First-principles data

r2SCAN gives Al3LiSc4 in Im-3m, #229 a total magnetic moment per atom of 0.00 μB/atom.

r2SCAN gives C15 Cr2Hf a total magnetic moment per atom of 0.00 μB/atom.